Calculated properties

[PBEsol] single-layer CuBiP2S6 with the CuInP2S6 structure, relaxed from a polar start, dipole pointing up (remark: the same calculation in r2SCAN+rVV10 missed its lab check): height of the mobile cation above the layer's middle = 1.349 Å